{"compound": "HfTa4W5", "space_group": "P4/mmm", "system": "+2.4% shear strain between [100] and [001]", "method": "WC", "density of states within about 0.2 eV of the Fermi energy [states/eV per atom]": 0.891}
{"compound": "In2CS", "space_group": "I-42d", "system": "+1.5% uniaxial strain along [110]", "method": "HSE06", "theoretical Eg [eV]": 1.49}
{"compound": "PdAg₂Ba", "space_group": "Cmcm", "system": "(100) biaxial strain, ε = +0.8%", "method": "PBEsol", "density of states within about 0.2 eV of the Fermi energy [states/eV per atom]": 0.376, "E_strained − E_unstrained [meV atom⁻¹]": 0.371, "average in-plane stress (tensile positive) [GPa]": 0.449}
{"compound": "Nb₂Mg₃S₈", "space_group": "C2/m", "method": "r2SCAN", "hole effective mass (harmonic mean over directions) [m_0]": 1.092}